Relaxed structures from a DFT study of interstitial H in MgZnSe2 (P-4m2)

They can include metastable forms and reference structures, such as a clean host or a free molecule. Learned potentials proposed many of the starting structures, and made any amorphous part.

A periodic cell (HMg12Se24Zn12, charge -1), relaxed in HSE06:
49
Lattice="-4.0806 -8.1612 -5.8158 4.0806 -8.1612 5.8158 -8.1612 4.0806 5.8158" pbc="T T T"
Zn -6.182 -6.2 -2.861
Zn -2 -10.168 -2.754
Se -2.023 -8.05 -1.587
Se -6.123 -8.229 -1.466
Se -6.128 -4.122 -1.522
Se -2.023 -3.998 -1.46
Se -1.887 -12.239 -1.412
Mg -3.992 -12.293 -0.003
Mg -3.992 -8.204 -0.046
Mg -0.066 -8.18 -0.024
Mg -8.165 -4.13 -0.01
Mg -4.085 -4.113 -0.003
Mg 0.01 -4.133 0.05
Mg -0.026 -0.087 0.023
Se -0.131 -14.402 1.532
Se -4.078 -10.244 1.495
Se -4.051 -6.157 1.494
Se -8.195 -6.149 1.512
Se -8.009 -2.157 1.528
Se -4.04 -2.079 1.54
Se -0.048 -10.159 1.576
Se 0.008 -6.166 1.571
Se 0.058 -2.101 1.573
Zn -10.192 -1.419 2.417
Zn -6.14 -10.249 2.835
Zn -6.121 -6.12 2.829
Zn 2.015 -10.139 2.93
Zn -1.995 -2.091 2.923
Zn -2.087 -10.181 2.962
Zn -2.05 -6.205 2.956
Zn 2.047 -6.076 2.992
Zn -6.047 -2.099 2.974
Se -6.134 -8.186 4.12
Se -6.142 -12.245 4.313
Se -6.112 -4.152 4.331
Se -1.995 -4.132 4.325
Se -6.118 -0.036 4.327
Se -2.2 -8.188 4.412
Se 1.994 -8.133 4.357
Mg -0.087 -8.2 5.83
Mg -4.057 -4.132 5.814
Mg -4.084 -0.041 5.853
Mg -7.885 -8.201 5.986
Mg -4.383 -8.22 5.972
H -6.151 -8.299 7.04
Se -4.128 -2.098 7.327
Se -0.04 -6.161 7.358
Se -4.08 -6.108 7.384
Zn -2.055 -6.138 8.758

A periodic cell (HMg12Se24Zn12, charge +1), relaxed in HSE06 with forces of up to 0.19 eV/Å left:
49
Lattice="-4.0806 -8.1612 -5.8158 4.0806 -8.1612 5.8158 -8.1612 4.0806 5.8158" pbc="T T T"
H -3.387 -6.219 -3.531
Zn -6.39 -6.124 -2.829
Se -2.066 -12.249 -1.539
Se -6.116 -8.159 -1.525
Se -2.02 -8.179 -1.493
Se -6.122 -4.082 -1.525
Se -2.014 -4.059 -1.488
Mg -8.15 -8.171 0.006
Mg -4.096 -8.131 0.014
Mg -8.149 -4.121 0.005
Mg -4.093 -4.106 0.01
Mg 0.029 -8.2 0.056
Mg 0.034 -4.047 0.061
Se -0.415 -14.306 1.312
Se -4.091 -10.193 1.495
Se -0.02 -10.244 1.541
Se -8.122 -6.135 1.53
Se -4.069 -6.115 1.529
Se 0 -6.125 1.507
Se -8.035 -2.037 1.482
Se -4.028 -2.047 1.487
Se 0.027 -2.008 1.553
Zn -6.116 -10.201 2.895
Zn -2.083 -10.199 2.898
Zn -10.152 -6.14 2.883
Zn -6.089 -6.111 2.931
Zn -2.027 -6.117 2.907
Zn -6.004 -2.034 2.925
Zn -2.029 -2.042 2.908
Zn -9.546 -2.033 3.299
Se -6.101 -12.235 4.299
Se -6.094 -8.169 4.298
Se -2.046 -8.165 4.275
Se 2 -8.174 4.268
Se -6.124 -4.068 4.309
Se -2.046 -4.078 4.28
Se -6.125 0 4.315
Mg -8.163 -8.07 5.721
Mg -0.026 -8.172 5.8
Mg -4.057 -8.119 5.805
Mg -4.066 -4.064 5.809
Mg -0.025 -4.066 5.8
Se -4.099 -6.106 7.333
Se -0.115 -6.12 7.29
Se -4.077 -2.039 7.339
Zn -6.125 -6.117 8.686
Zn -2.093 -6.123 8.742
Zn -6.12 -2.047 8.698
Mg -4.101 -4.203 11.522

A periodic cell (HMg12Se24Zn12, charge -1), relaxed in DD-RSH-CAM with forces of up to 0.16 eV/Å left:
49
Lattice="-4.0806 -8.1612 -5.8158 4.0806 -8.1612 5.8158 -8.1612 4.0806 5.8158" pbc="T T T"
Zn -6.193 -6.218 -2.852
Zn -2.034 -10.158 -2.731
Se -2.05 -8.045 -1.539
Se -6.104 -4.092 -1.549
Se -1.904 -12.245 -1.407
Se -6.122 -8.209 -1.429
Se -2.025 -3.916 -1.424
Mg -4.019 -12.296 0.005
Mg -4.005 -8.212 0.011
Mg -0.07 -8.139 -0.03
Mg -8.126 -4.189 -0.04
Mg -4.105 -4.106 0.015
Mg -0.035 -0.033 0.025
Mg -0.016 -4.12 0.074
Se -4.092 -10.259 1.525
Se 0.023 -10.127 1.523
Se -8.209 -6.174 1.521
Se -4.121 -6.156 1.518
Se -8.059 -2.204 1.486
Se -4.076 -2.066 1.543
Se 0.073 -2.062 1.535
Se -0.098 -14.393 1.572
Se -0.009 -6.151 1.562
Zn -10.139 -1.344 2.479
Zn -6.185 -10.326 2.945
Zn -1.992 -10.113 2.871
Zn -6.193 -6.215 2.94
Zn -1.97 -1.968 2.858
Zn -2.107 -6.226 2.955
Zn -6.165 -2.16 2.959
Se -6.157 -8.265 4.199
Se 2.021 -8.086 4.319
Se -1.967 -4.091 4.26
Se -6.145 -12.333 4.352
Se -2.174 -8.194 4.415
Se -6.12 -4.183 4.355
Se -6.154 -0.099 4.35
Mg -4.005 -4.123 5.74
Mg -0.049 -8.202 5.811
Mg -4.096 -0.041 5.843
Mg -7.922 -8.216 6.022
Mg -4.353 -8.248 5.968
H -6.094 -8.262 7.061
Se -4.036 -6.107 7.3
Se -4.073 -2.114 7.275
Se -0.053 -6.18 7.358
Zn -6.053 -6.005 8.682
Zn -6.055 -1.944 8.692
Zn -2.105 -6.227 8.775

A periodic cell (HMg12Se24Zn12, charge +1), relaxed in DD-RSH-CAM with forces of up to 0.15 eV/Å left:
49
Lattice="-4.0806 -8.1612 -5.8158 4.0806 -8.1612 5.8158 -8.1612 4.0806 5.8158" pbc="T T T"
H -3.435 -6.317 -3.564
Zn -6.441 -6.022 -2.831
Se -2.074 -12.162 -1.535
Se -6.12 -8.097 -1.515
Se -2.034 -8.081 -1.496
Se -6.133 -4.008 -1.509
Se -2.031 -3.947 -1.433
Mg -4.105 -8.166 0.044
Mg 0.019 -8.194 0.026
Mg -4.128 -4.157 0.043
Mg -8.149 -4.127 0.021
Mg 0.025 -4.052 0.082
Se -0.437 -14.323 1.302
Se -4.092 -10.218 1.536
Se 0.041 -10.231 1.503
Se -8.136 -6.179 1.482
Se 0.041 -6.128 1.484
Se -8.016 -2.063 1.503
Se -4.019 -2.062 1.484
Se 0.058 -1.993 1.519
Se -4.104 -6.155 1.563
Zn -1.982 -10.1 2.862
Zn -10.129 -6.013 2.86
Zn -1.979 -6.017 2.855
Zn -1.972 -1.937 2.866
Zn -6.181 -10.319 2.952
Zn -6.189 -6.235 2.963
Zn -5.961 -2.103 2.968
Zn -9.52 -1.871 3.33
Se -6.117 -12.337 4.343
Se -6.13 -8.274 4.341
Se -2.039 -8.095 4.266
Se 1.986 -8.094 4.252
Se -6.127 -4.163 4.321
Se -2.035 -4.006 4.263
Se -6.126 -0.081 4.356
Mg -8.192 -8.094 5.741
Mg -4.053 -8.202 5.781
Mg -0.036 -8.195 5.791
Mg -4.057 -4.149 5.773
Mg -0.04 -4.059 5.808
Mg -4.053 -0.075 5.819
Se -4.076 -6.176 7.29
Se -0.153 -6.136 7.28
Se -4.057 -2.116 7.295
Zn -6.054 -6.013 8.669
Zn -6.054 -1.931 8.676
Zn -2.122 -6.236 8.772
Mg -4.144 -4.201 11.505
